* gas-phase reaction Mo(cyclo[CH2CHCHCHCHCHCH])(CO)2 + SiH3OH → MoH(cyclo[CH2CHCHCHCHCHCH])(OSiH3)(CO)2, second reactant: a molecular model of a lone silanol, in its smallest model; surface modeled: silica: r2SCAN-D4//ωB97X-D3(BJ) (remark: not checked against measurements) activation enthalpy at 298 K relative to the separated reactants on the singlet surface -20.7 kJ/mol
* hexagonal SrPt3Al2 (P6/mmm, hexagonal), r2SCAN-relaxed structure: LAK + Boltzmann transport with a constant mean free path (remark: not checked against measurements) transverse orbital magnetoresistance ratio averaged over three axes for field times mean free path of 100 T nm 2.8 %, transverse orbital magnetoresistance ratio averaged over three axes for field times mean free path of 1000 T nm 61 %, orbital contribution to the longitudinal magnetoresistance at Bλ = 100 T nm, averaged over x, y and z 1.4 %, orbital contribution to the longitudinal magnetoresistance at Bλ = 1000 T nm, averaged over x, y and z 27 %
* hydroxylated monoclinic HfO2(-111), with 2.3 terminal OH and 2.3 bridging OH per nm², after replacing 4.6 OH per nm² by Br, reaction OH(surface) + HBr(g) → Br(surface) + H2O(g), 1.31 nm² slab cell: HSE06//r2SCAN+rVV10 (remark: not checked against measurements) avg. reaction energy, zero to current coverage -0.26 eV, mean energy of reaction for raising the coverage from 3.1 per nm² to this value 0.08 eV
* reaction Mo(CH2CHCH2)Cp(CO)2* → Mo(CH2CHCH2)Cp(CO)* + CO* on Mo(110) precovered with 1.1 (Cp) per nm², slab cell with a surface area of 1.75 nm²: harmonic transition-state theory on RPBE//rev-vdW-DF2 (remark: may be too fast, as any rise to the separated fragments isn't counted) common logarithm of the reaction probability per surface collision from the gas phase at 300 °C, layer blocking not included 0.0